Simulation summary

| Formula | Space group | Functional | Remark | Result |
|---|---|---|---|---|
| C<sub>15</sub>H<sub>10</sub>Cl<sub>2</sub>O | P-1, no. 2 | r2SCAN+rVV10 | - | C 2p orbital occupancy per atom 2.8; occupied C 2p band center relative to the valence band maximum -4.73 eV; H 1s orbital occupancy per atom 0.7; occupied H 1s band center relative to the valence band maximum -5.70 eV; O 2p orbital occupancy per atom 4.6; occupied O 2p band center relative to the valence band maximum -2.93 eV |
| zirconium palladium carbide Zr<sub>4</sub>PdC<sub>2</sub> | Cmcm, no. 63 | r²SCAN | - | average atomic basin volume of zirconium from Bader analysis 14.4 Å³; average atomic basin volume of palladium from Bader analysis 26.5 Å³; average atomic basin volume of carbon from Bader analysis 15.5 Å³ |
| cesium rubidium lanthanum fluoride CsRb<sub>2</sub>LaF<sub>6</sub> | C2/m, no. 12 | HSE06 | - | calculated lowest direct bandgap 7.58 eV; bandgap calculated with spin–orbit coupling (SOC) 7.50 eV |
| lanthanum iron silicide LaFe<sub>3</sub>Si<sub>2</sub> | P6<sub>3</sub>/mmc, no. 194 | r²SCAN | - | site-projected magnetic moment of La -0.09 Bohr magnetons; site-projected magnetic moment of Si -0.06 Bohr magnetons |
| WCo<sub>2</sub>Ir intermetallic | Ama2, no. 40 | r²SCAN | - | magnetic moment 0.00 Bohr magnetons per atom |
| C<sub>8</sub>H<sub>10</sub>N<sub>4</sub>NiO<sub>6</sub> | P2<sub>1</sub>/c, no. 14 | r2SCAN+rVV10 | - | E<sub>VBM</sub> − E<sub>VBM</sub>(opposite spin) 0.05 eV; energy of the other spin channel's band edge above the conduction band minimum 0.01 eV |
| Ni4RhPt5 | P4/mmm | r²SCAN | - | bulk modulus B 239 GPa |
| CaAuIn intermetallic | P-62m, no. 189 | r²SCAN | - | ε″ (interband, 0.5 eV) 61; ε″ (interband, 0.75 eV) 45; ε″ (interband, 1 eV) 36; ε″ (interband, 1.25 eV) 22; ε″ (interband, 1.5 eV) 22; ε″ (interband, 2 eV) 17 |
| C<sub>4</sub>H<sub>6</sub>DyFO<sub>6</sub> | C2/m, no. 12 | r2SCAN+rVV10 | 4f levels left out | pressure derivative of the band gap -97.0 meV/GPa; calculated derivative of the band gap with respect to ln V 2.72 eV; calculated direct-gap volume deformation potential a<sub>V</sub> 1.18 eV; bulk modulus of elasticity 28.0 GPa |
| ScCu<sub>2</sub>Zn<sub>9</sub> intermetallic | I4<sub>1</sub>/amd, no. 141 | r²SCAN | - | maximum ρλ over the transport axes 24.3 ×10⁻¹⁶ Ω m² |
| Sr<sub>2</sub>Pd<sub>6</sub>GaSn intermetallic | C2/m, no. 12 | r²SCAN | - | maximum ρλ over the transport axes 29.6 ×10⁻¹⁶ Ω m² |
| Zr<sub>6</sub>IrPd<sub>5</sub> intermetallic | Immm, no. 71 | r²SCAN | - | volume-specific absorption cross-section σ<sub>abs</sub>/V of a small sphere in H₂O (400–700 nm) 24 μm²/μm³; volume-specific absorption cross-section σ<sub>abs</sub>/V of a small sphere in H₂O (700–1350 nm) 4.5 μm²/μm³ |
| Au14SbAs | Amm2 | r²SCAN | - | minimum Au–As interatomic distance 2.82 Å; d<sub>NN</sub>(Au–Au) 2.88 Å; minimum Au–Sb interatomic distance 2.90 Å |
| bismuth copper nickel oxide BiCu<sub>3</sub>Ni<sub>4</sub>O<sub>12</sub> | Im-3, no. 204 | r²SCAN | - | average spin moment per Ni atom including induced moments 1 Bohr magnetons |
| calcium yttrium aluminum oxide CaYAl<sub>3</sub>O<sub>7</sub> | P2<sub>1</sub>, no. 4 | r²SCAN | - | average Bader charge of Ca 1.64 e; average Bader charge of Y 2.30 e; average Bader charge of Al 2.55 e; average Bader charge of O -1.66 e |
| yttrium ruthenium germanide Y<sub>3</sub>RuGe<sub>3</sub> | C2/m, no. 12 | r²SCAN | - | unscreened plasma energy of the conduction electrons 2.35 eV; minimum unscreened plasma energy over polarizations 2.17 eV; lowest plasmon frequency 15.84 eV; α<sub>s</sub> (opaque sample) 52 %; visible light transmission (VLT) through a 10 nm film 32 %; spectral width of the indefinite-permittivity range 0.00 eV |